Relaxed structures from a DFT study of interstitial Ag at the perfect 60° dislocation in Si (Fd-3m)

They can include metastable forms and reference structures, such as a clean host or a free molecule. Learned potentials proposed many of the starting structures, and made any amorphous part.

The defect in the dipole's cell (AgSi576, charge +1), relaxed in r2SCAN:
577
Lattice="18.2425 -18.9558 -1.0481 21.6862 18.9558 0.6063 0 0 15.3992" pbc="T T T"
Si 23.825 -0.411 -0.189
Si 25.958 0.457 -0.187
Si 17.627 -2.765 -0.06
Si 19.824 -16.205 0.012
Si 22.109 -15.406 0.024
Si 15.478 -3.6 0.008
Si 22.103 -3.566 -0.033
Si 24.313 -2.748 -0.013
Si 15.488 -15.434 0.07
Si 15.64 -13.083 0.137
Si 22.275 -13.038 0.073
Si 17.846 -12.253 0.09
Si 24.549 -12.276 0.114
Si 17.891 -9.893 0.108
Si 24.594 -9.881 0.111
Si 20.103 -9.09 0.084
Si 13.501 -6.834 0.146
Si 20.049 -6.727 0.052
Si 26.843 -6.657 0.125
Si 15.642 -5.953 0.088
Si 22.26 -5.931 0.051
Si 11.3 -3.18 0.144
Si 13.543 -9.151 0.176
Si 26.851 -9.082 0.17
Si 29.097 -5.77 0.191
Si 29.101 -3.318 0.15
Si 11.343 -9.879 0.343
Si 10.893 -0.932 0.332
Si 31.542 -2.64 0.36
Si 9.129 -6.143 0.483
Si 38.799 -0.43 0.518
Si 32.243 -0.333 0.477
Si 34.515 0.396 0.531
Si 6.914 -6.783 0.604
Si 9.145 -3.857 0.588
Si 34.955 2.732 0.734
Si 4.99 -2.749 0.757
Si 30.801 3.847 0.9
Si 33.029 6.771 0.882
Si 5.434 -0.414 0.971
Si 7.709 0.307 1.04
Si 1.148 0.408 0.977
Si 30.814 6.133 1.002
Si 8.401 2.616 1.135
Si 28.598 9.868 1.14
Si 29.051 0.911 1.218
Si 28.645 3.164 1.324
Si 10.843 3.285 1.343
Si 10.842 5.739 1.298
Si 26.439 6.815 1.327
Si 13.088 9.056 1.316
Si 26.4 9.134 1.302
Si 24.302 13.065 1.349
Si 17.677 5.908 1.433
Si 24.296 5.937 1.391
Si 13.095 6.63 1.361
Si 19.888 6.706 1.43
Si 19.837 9.069 1.401
Si 15.344 9.857 1.376
Si 22.048 9.875 1.375
Si 22.097 12.234 1.396
Si 15.392 12.252 1.375
Si 17.667 13.015 1.416
Si 24.457 15.417 1.419
Si 15.622 2.721 1.495
Si 22.307 2.743 1.537
Si 17.83 3.543 1.514
Si 24.454 3.585 1.471
Si 17.835 15.382 1.468
Si 20.12 16.183 1.478
Si 13.976 -0.461 1.675
Si 20.539 -0.419 1.723
Si 16.114 0.384 1.663
Si 22.716 0.402 1.728
Si 27.182 -0.31 1.753
Si 18.76 -15.402 1.949
Si 18.755 -3.573 1.881
Si 25.541 -3.508 1.945
Si 14.377 -2.811 1.928
Si 20.939 -2.766 1.87
Si 16.524 -16.241 1.974
Si 18.931 -13.042 2.004
Si 21.169 -12.242 1.999
Si 21.22 -9.875 2.008
Si 16.798 -9.1 2.038
Si 23.458 -9.087 2.025
Si 16.738 -6.747 2.014
Si 23.419 -6.707 1.987
Si 18.923 -5.933 1.969
Si 25.653 -5.892 2.025
Si 12.365 -3.908 2.048
Si 27.783 -2.623 2.004
Si 14.58 -12.262 2.069
Si 14.614 -9.926 2.097
Si 27.975 -9.928 2.113
Si 30.232 -6.628 2.14
Si 12.437 -6.191 2.124
Si 32.521 -5.888 2.249
Si 10.239 -9.162 2.306
Si 32.644 -3.501 2.291
Si 31.185 0.712 2.295
Si 10.231 -6.862 2.368
Si 34.99 -2.767 2.353
Si 35.509 -0.438 2.449
Si 8.126 -2.953 2.548
Si 37.775 0.377 2.462
Si 5.865 -5.964 2.552
Si 5.939 -3.638 2.649
Si 33.963 3.616 2.674
Si 10.847 -0.9 2.777
Si 31.759 2.941 2.767
Si 34.06 5.946 2.777
Si 2.188 -0.402 2.904
Si 4.477 0.402 2.94
Si 8.569 -0.671 2.961
Si 4.953 2.738 2.997
Si 29.719 6.832 2.976
Si 29.7 9.134 3.036
Si 7.3 3.46 3.062
Si 7.42 5.851 3.095
Si 27.551 6.057 3.234
Si 9.709 6.593 3.199
Si 11.964 9.895 3.223
Si 25.31 9.932 3.222
Si 12.15 2.621 3.323
Si 27.638 3.733 3.35
Si 14.287 5.873 3.307
Si 16.521 6.687 3.345
Si 23.19 6.728 3.315
Si 16.483 9.067 3.31
Si 23.137 9.082 3.293
Si 18.722 9.855 3.327
Si 18.774 12.223 3.338
Si 25.346 12.259 3.258
Si 21.014 13.025 3.333
Si 25.556 2.798 3.409
Si 14.397 3.49 3.385
Si 21.174 3.555 3.443
Si 21.007 5.914 3.361
Si 21.19 15.385 3.393
Si 23.433 16.216 3.374
Si 12.691 0.302 3.503
Si 18.992 2.744 3.46
Si 17.222 -0.428 3.629
Si 19.385 0.397 3.619
Si 23.918 -0.399 3.677
Si 26.08 0.488 3.673
Si 22.107 -3.561 3.816
Si 17.635 -2.771 3.796
Si 24.322 -2.746 3.838
Si 19.822 -16.201 3.863
Si 15.469 -15.434 3.905
Si 22.105 -15.399 3.874
Si 22.272 -13.033 3.922
Si 17.843 -12.255 3.938
Si 20.102 -9.09 3.931
Si 20.05 -6.725 3.898
Si 15.642 -5.959 3.943
Si 22.263 -5.928 3.898
Si 15.489 -3.605 3.853
Si 11.222 -3 3.858
Si 15.633 -13.079 3.975
Si 24.546 -12.272 3.961
Si 17.89 -9.894 3.956
Si 24.593 -9.879 3.958
Si 26.849 -9.082 4.018
Si 26.839 -6.657 3.972
Si 29.09 -5.771 4.034
Si 29.082 -3.321 3.985
Si 13.546 -9.183 4.055
Si 13.514 -6.873 4.051
Si 11.34 -9.903 4.198
Si 31.505 -2.648 4.196
Si 32.073 -0.315 4.226
Si 9.138 -6.097 4.32
Si 34.412 0.407 4.335
Si 6.924 -6.755 4.445
Si 9.137 -3.799 4.413
Si 38.802 -0.435 4.376
Si 5.016 -2.751 4.623
Si 34.927 2.732 4.565
Si 33.019 6.745 4.738
Si 1.131 0.414 4.824
Si 30.808 3.79 4.771
Si 5.537 -0.426 4.861
Si 30.805 6.088 4.863
Si 7.881 0.286 4.978
Si 8.434 2.622 4.996
Si 28.601 9.893 4.984
Si 26.424 6.86 5.126
Si 26.396 9.17 5.125
Si 10.858 3.293 5.202
Si 10.848 5.743 5.152
Si 24.296 5.946 5.235
Si 13.099 6.631 5.212
Si 13.09 9.055 5.168
Si 15.345 9.855 5.228
Si 22.049 9.874 5.227
Si 15.394 12.247 5.229
Si 22.099 12.235 5.248
Si 24.309 13.06 5.209
Si 15.612 2.721 5.343
Si 28.717 2.992 5.294
Si 24.444 3.592 5.32
Si 17.674 5.904 5.284
Si 19.887 6.702 5.283
Si 19.838 9.067 5.253
Si 17.667 13.01 5.267
Si 17.835 15.376 5.319
Si 24.474 15.414 5.283
Si 20.117 16.18 5.328
Si 22.3 2.751 5.38
Si 17.827 3.537 5.365
Si 13.845 -0.506 5.498
Si 16.011 0.373 5.497
Si 22.706 0.407 5.542
Si 20.545 -0.42 5.554
Si 18.76 -3.577 5.734
Si 20.942 -2.766 5.719
Si 27.238 -0.335 5.663
Si 16.506 -16.237 5.816
Si 18.75 -15.406 5.798
Si 23.414 -6.712 5.838
Si 18.93 -5.935 5.82
Si 12.293 -3.739 5.811
Si 25.536 -3.517 5.796
Si 14.38 -2.814 5.765
Si 18.925 -13.046 5.854
Si 14.597 -12.277 5.925
Si 21.166 -12.246 5.85
Si 21.216 -9.878 5.858
Si 16.802 -9.099 5.889
Si 23.455 -9.091 5.875
Si 16.747 -6.745 5.864
Si 12.389 -6.064 5.94
Si 25.649 -5.899 5.876
Si 27.783 -2.652 5.859
Si 14.63 -9.951 5.957
Si 27.975 -9.922 5.962
Si 30.229 -6.62 5.986
Si 10.242 -9.144 6.146
Si 32.518 -5.878 6.095
Si 32.639 -3.486 6.129
Si 10.223 -6.841 6.207
Si 34.984 -2.762 6.196
Si 31.374 0.657 6.235
Si 35.45 -0.423 6.264
Si 37.744 0.382 6.296
Si 29.091 0.879 6.329
Si 5.883 -5.959 6.408
Si 8.187 -2.952 6.422
Si 5.983 -3.629 6.514
Si 34.003 3.624 6.536
Si 31.815 2.94 6.638
Si 34.075 5.95 6.632
Si 2.17 -0.399 6.731
Si 4.44 0.413 6.749
Si 4.953 2.744 6.838
Si 29.711 6.854 6.813
Si 8.77 -0.729 6.918
Si 7.3 3.475 6.902
Si 7.419 5.862 6.94
Si 29.703 9.153 6.876
Si 27.506 6.178 7.05
Si 9.709 6.6 7.048
Si 27.574 3.895 7.108
Si 23.143 9.083 7.144
Si 11.964 9.9 7.072
Si 25.327 9.911 7.084
Si 25.363 12.247 7.115
Si 12.153 2.589 7.182
Si 25.558 2.804 7.244
Si 14.393 3.479 7.238
Si 14.284 5.864 7.159
Si 21.015 5.912 7.212
Si 16.517 6.682 7.196
Si 23.198 6.73 7.166
Si 16.481 9.062 7.161
Si 18.719 9.852 7.177
Si 18.772 12.219 7.189
Si 21.01 13.021 7.182
Si 21.183 15.381 7.24
Si 23.419 16.22 7.215
Si 18.996 2.743 7.31
Si 21.18 3.552 7.297
Si 17.22 -0.423 7.446
Si 12.754 0.275 7.427
Si 23.811 -0.41 7.507
Si 19.395 0.396 7.451
Si 25.941 0.453 7.475
Si 17.627 -2.765 7.639
Si 19.823 -16.205 7.711
Si 22.109 -15.406 7.724
Si 22.259 -5.931 7.749
Si 15.478 -3.6 7.708
Si 22.102 -3.566 7.666
Si 24.31 -2.745 7.683
Si 15.483 -15.435 7.769
Si 15.637 -13.084 7.836
Si 22.274 -13.038 7.772
Si 17.844 -12.254 7.79
Si 24.548 -12.276 7.813
Si 17.89 -9.894 7.807
Si 24.594 -9.881 7.81
Si 20.102 -9.09 7.783
Si 13.5 -6.834 7.845
Si 20.048 -6.727 7.751
Si 26.84 -6.657 7.823
Si 15.642 -5.953 7.788
Si 29.089 -3.318 7.84
Si 11.3 -3.18 7.843
Si 13.542 -9.151 7.875
Si 26.85 -9.082 7.869
Si 29.093 -5.77 7.888
Si 11.342 -9.879 8.042
Si 10.893 -0.932 8.032
Si 31.526 -2.655 8.059
Si 9.129 -6.143 8.182
Si 38.797 -0.43 8.215
Si 32.201 -0.348 8.155
Si 34.484 0.399 8.233
Si 6.914 -6.782 8.304
Si 9.145 -3.857 8.288
Si 34.947 2.733 8.43
Si 4.991 -2.749 8.456
Si 30.797 3.848 8.595
Si 33.029 6.771 8.58
Si 5.435 -0.414 8.67
Si 7.71 0.307 8.74
Si 1.147 0.408 8.675
Si 30.812 6.134 8.699
Si 29.021 0.931 8.792
Si 8.401 2.616 8.835
Si 28.599 9.868 8.84
Si 28.635 3.178 9.018
Si 10.843 3.285 9.043
Si 10.842 5.739 8.997
Si 26.437 6.819 9.027
Si 13.088 9.055 9.016
Si 26.4 9.137 9.004
Si 24.303 13.065 9.049
Si 17.677 5.908 9.132
Si 24.296 5.937 9.092
Si 13.095 6.629 9.06
Si 19.888 6.705 9.13
Si 19.838 9.068 9.101
Si 15.344 9.856 9.076
Si 22.048 9.875 9.075
Si 22.097 12.234 9.096
Si 15.392 12.251 9.075
Si 17.666 13.014 9.115
Si 24.458 15.416 9.119
Si 15.623 2.721 9.195
Si 22.309 2.745 9.238
Si 17.83 3.542 9.213
Si 24.457 3.585 9.168
Si 17.833 15.382 9.166
Si 20.119 16.183 9.177
Si 13.976 -0.461 9.375
Si 20.535 -0.419 9.424
Si 27.157 -0.308 9.417
Si 16.115 0.384 9.363
Si 22.711 0.403 9.426
Si 18.76 -15.402 9.647
Si 18.755 -3.573 9.581
Si 25.537 -3.506 9.642
Si 14.377 -2.811 9.627
Si 20.939 -2.766 9.569
Si 16.523 -16.241 9.671
Si 18.931 -13.042 9.703
Si 21.17 -12.242 9.698
Si 21.22 -9.875 9.707
Si 16.798 -9.1 9.738
Si 23.458 -9.086 9.724
Si 16.738 -6.747 9.713
Si 23.418 -6.707 9.686
Si 18.923 -5.933 9.668
Si 25.653 -5.891 9.723
Si 12.365 -3.909 9.748
Si 27.778 -2.617 9.697
Si 14.582 -12.261 9.769
Si 14.614 -9.924 9.796
Si 27.975 -9.927 9.812
Si 30.23 -6.626 9.837
Si 12.437 -6.191 9.823
Si 32.52 -5.888 9.949
Si 10.239 -9.162 10.006
Si 32.642 -3.501 9.989
Si 31.189 0.737 10
Si 10.231 -6.862 10.067
Si 34.99 -2.767 10.051
Si 35.503 -0.437 10.141
Si 8.126 -2.953 10.248
Si 37.773 0.378 10.156
Si 5.865 -5.964 10.252
Si 5.939 -3.638 10.349
Si 33.97 3.621 10.374
Si 10.847 -0.9 10.477
Si 31.761 2.964 10.469
Si 34.061 5.95 10.477
Si 2.189 -0.402 10.6
Si 4.478 0.402 10.639
Si 8.569 -0.672 10.66
Si 4.954 2.739 10.696
Si 29.72 6.832 10.675
Si 29.7 9.135 10.736
Si 7.3 3.461 10.762
Si 7.421 5.852 10.795
Si 27.551 6.062 10.936
Si 9.71 6.593 10.899
Si 11.963 9.896 10.923
Si 25.31 9.933 10.924
Si 12.15 2.62 11.023
Si 14.287 5.872 11.006
Si 16.521 6.687 11.045
Si 23.189 6.727 11.015
Si 16.483 9.067 11.01
Si 23.138 9.081 10.993
Si 18.722 9.854 11.026
Si 18.775 12.223 11.037
Si 25.346 12.259 10.959
Si 21.015 13.025 11.032
Si 25.556 2.796 11.112
Si 14.397 3.49 11.084
Si 21.173 3.555 11.143
Si 27.638 3.737 11.051
Si 21.007 5.914 11.061
Si 21.191 15.385 11.091
Si 23.434 16.216 11.072
Si 12.691 0.302 11.203
Si 18.991 2.743 11.16
Si 17.222 -0.428 11.33
Si 19.385 0.397 11.321
Si 23.901 -0.41 11.379
Si 26.065 0.479 11.367
Si 22.104 -3.563 11.516
Si 17.635 -2.771 11.496
Si 24.321 -2.753 11.539
Ag 29.03 0.56 11.488
Si 19.823 -16.201 11.561
Si 15.476 -15.43 11.604
Si 22.106 -15.399 11.573
Si 22.273 -13.033 11.621
Si 17.845 -12.253 11.637
Si 20.103 -9.09 11.631
Si 20.049 -6.725 11.598
Si 15.642 -5.959 11.643
Si 22.262 -5.93 11.598
Si 15.489 -3.605 11.553
Si 11.222 -3 11.557
Si 15.635 -13.077 11.674
Si 24.547 -12.271 11.66
Si 17.89 -9.893 11.656
Si 24.593 -9.879 11.658
Si 26.85 -9.081 11.717
Si 26.839 -6.656 11.671
Si 29.09 -5.769 11.732
Si 29.082 -3.312 11.684
Si 13.547 -9.183 11.755
Si 13.514 -6.873 11.75
Si 11.341 -9.901 11.898
Si 31.513 -2.642 11.897
Si 32.101 -0.31 11.947
Si 9.138 -6.097 12.02
Si 34.437 0.412 12.04
Si 6.924 -6.756 12.145
Si 9.137 -3.799 12.112
Si 38.805 -0.435 12.069
Si 5.016 -2.75 12.322
Si 34.935 2.738 12.267
Si 33.022 6.746 12.44
Si 1.134 0.414 12.519
Si 30.816 3.798 12.48
Si 5.536 -0.426 12.56
Si 30.806 6.096 12.565
Si 7.88 0.286 12.677
Si 8.434 2.622 12.695
Si 28.601 9.892 12.684
Si 26.424 6.858 12.828
Si 26.396 9.169 12.826
Si 10.858 3.293 12.901
Si 10.848 5.743 12.851
Si 24.296 5.944 12.935
Si 13.099 6.631 12.912
Si 13.09 9.056 12.867
Si 15.346 9.855 12.927
Si 22.049 9.875 12.926
Si 15.395 12.247 12.928
Si 22.099 12.235 12.948
Si 24.309 13.061 12.909
Si 15.612 2.721 13.042
Si 28.733 2.983 13.003
Si 24.44 3.589 13.021
Si 17.674 5.904 12.984
Si 19.886 6.703 12.983
Si 19.837 9.068 12.952
Si 17.668 13.01 12.965
Si 17.837 15.376 13.016
Si 24.474 15.415 12.982
Si 20.119 16.18 13.026
Si 22.297 2.75 13.08
Si 17.826 3.537 13.064
Si 13.844 -0.506 13.198
Si 16.011 0.373 13.198
Si 22.709 0.408 13.249
Si 20.547 -0.421 13.257
Si 18.76 -3.576 13.434
Si 20.942 -2.767 13.42
Si 27.243 -0.36 13.393
Si 16.51 -16.235 13.516
Si 18.753 -15.405 13.497
Si 21.167 -12.246 13.55
Si 23.414 -6.713 13.538
Si 18.931 -5.934 13.52
Si 12.293 -3.74 13.511
Si 25.534 -3.524 13.499
Si 14.38 -2.814 13.465
Si 18.927 -13.045 13.554
Si 14.599 -12.276 13.625
Si 21.217 -9.878 13.558
Si 16.803 -9.098 13.589
Si 23.456 -9.092 13.575
Si 16.747 -6.744 13.564
Si 12.389 -6.064 13.64
Si 25.649 -5.904 13.577
Si 27.786 -2.672 13.571
Si 14.631 -9.95 13.657
Si 27.976 -9.921 13.662
Si 30.231 -6.617 13.686
Si 10.242 -9.144 13.846
Si 32.519 -5.875 13.793
Si 32.645 -3.483 13.832
Si 10.222 -6.842 13.907
Si 34.991 -2.761 13.895
Si 35.473 -0.426 13.965
Si 37.758 0.383 13.993
Si 31.395 0.656 13.961
Si 5.883 -5.959 14.108
Si 8.187 -2.952 14.121
Si 5.983 -3.629 14.213
Si 29.109 0.878 14.159
Si 34.011 3.625 14.24
Si 31.823 2.944 14.344
Si 34.078 5.951 14.333
Si 2.169 -0.398 14.43
Si 4.439 0.414 14.448
Si 4.952 2.744 14.538
Si 29.712 6.853 14.517
Si 8.769 -0.728 14.618
Si 7.3 3.476 14.602
Si 7.42 5.862 14.64
Si 29.702 9.152 14.577
Si 27.509 6.168 14.748
Si 9.709 6.6 14.747
Si 27.568 3.881 14.821
Si 23.143 9.083 14.844
Si 11.964 9.902 14.771
Si 25.326 9.911 14.784
Si 25.363 12.247 14.814
Si 12.152 2.589 14.881
Si 25.551 2.798 14.946
Si 14.393 3.48 14.938
Si 14.283 5.865 14.859
Si 21.014 5.912 14.912
Si 16.517 6.682 14.896
Si 23.198 6.729 14.866
Si 16.481 9.062 14.86
Si 18.719 9.852 14.876
Si 18.772 12.22 14.888
Si 21.01 13.022 14.881
Si 21.183 15.382 14.94
Si 23.419 16.221 14.915
Si 18.994 2.743 15.01
Si 21.178 3.552 14.997
Si 17.219 -0.424 15.145
Si 12.753 0.276 15.126
Si 19.395 0.396 15.152
